Simulation summary

| Formula | Case | Functional | Remark | Result |
|---|---|---|---|---|
| cadmium(II) telluride (CdTe) | Os on the Cd site, net spin 0 μB at charge +2 and 1 μB at charge +1 | r2SCAN | - | ΔQ (+2/+1) 4.96 amu^½ Å; maximum atomic displacement between charge states +2 and +1 0.16 Å |
| W-site Mo at the symmetric tilt grain boundary with (114) boundary plane and [1-10] tilt axis in C11b WSi2 | substituting for W 1.1 Å from the boundary plane, one solute atom per 0.82 nm² | r2SCAN | not checked against measurements | segregation energy relative to a substitutional site in bulk WSi2 (negative = favorable segregation) -0.05 eV |
| cleavage of the Si–Si bond in the Si cluster model Si(OH)3-SiH2SiH3 by aqueous F⁻ | 3 further explicit waters, etchant at 1 mol/L, associative path | DLPNO-CCSD(T)/CBS//B3LYP-D4 plus ωB97M-V/SMD solvation | this method missed its lab check | activation free energy at 25 °C (largest rise from the reactants or any earlier minimum) 47.8 kJ mol⁻¹; decadic logarithm of the Eyring–Polanyi rate per bond in s⁻¹ at 25 °C with etchant at 1 mol dm⁻³ 4.4 |
| SiMe3(NHSiMe3) adsorbed on fluorinated rutile TiO2(110), with 5.2 terminal F and 5.2 bridging F per nm² | coverage 0.87 per nm², reacted: Si2C6H19NF (with F from the surface, unbound), 1 Si-C bond opened and 1 C-N bond formed | HSE06-D3//r²SCAN+rVV10 | not checked against measurements; electrons probably enter the slab's conduction band, so it's sensitive to the cell and method; depends on the slab's thickness; the surface is metastable, as it has a lower form; other products may be lower | reactive adsorption energy E_ads vs. gas-phase adsorbate (more negative = stronger binding) -2.02 eV |
| the gas-phase protolysis WOF4 + CH3SH → WO(CH3S)F3 + HF | - | transition-state theory with Eckart tunneling on CCSD(T)//ωB97X-D3(BJ) | the same calculation in ωB97M-V missed its lab check on rates; its basis overbinds saddles with such heavy atoms, so the barrier is probably too low | log10 of the high-pressure-limit rate constant (cm³ molecule⁻¹ s⁻¹) at 100 °C -20.2; log10 of the high-pressure-limit rate constant (cm³ molecule⁻¹ s⁻¹) at 200 °C -18.9; log10 of the high-pressure-limit rate constant (cm³ molecule⁻¹ s⁻¹) at 300 °C -18.0; log10 of the high-pressure-limit rate constant (cm³ molecule⁻¹ s⁻¹) at 400 °C -17.4 |
| adsorbed O on the (100) surface of ferromagnetic Ni | 1.8 O atoms/nm², most stable site | rev-vdW-DF2 | - | largest shift in a host atom's position 0.07 Å; host-lattice distortion energy E_dist 0.09 eV |
| O vacancy with added 2 H near the interface of SiO2 on the polar faces of 4H-SiC (model 3) | 0.8 Å into the amorphous SiO2 from interface 1, the Si face, (0001), of 4H-SiC against SiO2 | HISS | one site in one model; a metastable level in HSE06; the same calculation in HSE06 missed its lab check | +2/+1 CTL referenced to the 4H-SiC VBM 1.64 eV; +1/0 CTL referenced to the 4H-SiC VBM 0.62 eV |
| alpha-aluminum(III) oxide | As on the O site, neutral, 1 unpaired electron, averaged over directions | HSE06 (partly with r²SCAN force constants) + T-matrix and Boltzmann transport | the same calculation in r2SCAN missed its lab check; leaves out scattering by the defect's spin or reorientation | defect concentration giving ΔκL/κL,0 = −10% at 300 K 1.6e+19 per cm³; defect concentration giving ΔκL/κL,0 = −50% at 300 K 2.5e+20 per cm³ |
| polar orthorhombic (Pca21) Hf0.75Zr0.25O2 with Mg on 3.12% of the cation sites and compensating vacancies on 1.56% of the O sites | stress-free, one quasi-random Hf23Zr8MgO63 cell | LDA | not checked against measurements | direction-averaged optical permittivity 5.17 |
| gallium monophosphide (GaP) | complex formed by a vacant P site and N on the P site, charge 0, spin 1/2, about C1 symmetry, nucleus: Ga with 4 P at 2.36 to 2.37 Å, 3.93 Å from the atom with the most spin | r²SCAN on HSE06 geometries | this charge is never the stable one | spin density integrated over the atom's Voronoi cell 0.018 electrons |
| amorphous GeS2 | one NH3 molecule | rev-vdW-DF2 on r²SCAN+rVV10 geometries | not checked against measurements; a learned potential made the glass | median over 5 cells of the minimum solution energy (relative to the free gas, negative if bound) -1.07 eV |
| gas-phase ligand exchange between HfF4 and BBr3 to form HfBrF3 and BBr2F | - | ωB97X-D3(BJ) | - | r(Hf–F) of the reacting bond in the first reactant 1.90 Å; Mayer bond order of the first reactant's reacting hafnium–fluorine bond 0.98; atomic charge of Hf in the first reactant from Hirshfeld population analysis 1.07 e; d(B–Br) of the reacting bond in the second reactant 1.89 Å; second-reactant Mayer bond order for the B–Br bond that undergoes reaction 1.38; q_Hirshfeld(B) in reactant 2 0.09 e |